DFT results

r2SCAN run on HfTa2B2C2 [No. 166] finished: volume = 11 Å^3/atom
r2SCAN run on Cu4Te5Se [No. 59] finished: density = 6.72 g/cm3, energy relative to competing phases = 84 meV/atom, cohesive energy per atom = 2.96 eV per atom, total DOS at the Fermi energy = 0.58 per eV per atom
r2SCAN run on Tl4In2Cr3HfTi2Se16 [No. 2] (remark: the magnetic order is undecided) finished: largest atom-resolved magnetic moment = 2.93 Bohr magnetons, saturation magnetization = 0.04 T, abs(P(E_F)) = 17 %, magnetic energy difference ΔE = E_other − E_FM (lowest-energy other order) = -5 meV per magnetic atom
r2SCAN+rVV10 run on MgCuGaSn3As6 [P-42m] finished: volume = 25 Å^3/atom